CoMnSbO6 (space group C2) was studied in r2SCAN+U, where its energy of formation equals -1.48 eV per atom.